1. C$_{2}$H$_{12}$FeN$_{10}$O$_{6}$ (#2): r2SCAN+rVV10 bulk modulus B$_{0}$ 28 GPa
2. ZrCrNi$_{4}$ (#216): DFT-r2SCAN bulk modulus B$_{0}$ 181 GPa
3. A15 Nb3Si (Pm-3n): DFT-r2SCAN bulk modulus B$_{0}$ 185 GPa
4. Y3Te4 (C2/m): r2SCAN+rVV10 bulk modulus B$_{0}$ 42 GPa